{"formula": "PtFe2Ba3O9", "sg": "No. 186", "xc": "r2SCAN+U", "rms atomic displacement of barium per Cartesian direction at 298 K [angstrom]": 0.077, "rms atomic displacement of iron per Cartesian direction at 298 K [angstrom]": 0.064, "rms atomic displacement of platinum per Cartesian direction at 298 K [angstrom]": 0.054, "rms atomic displacement of oxygen per Cartesian direction at 298 K [angstrom]": 0.089}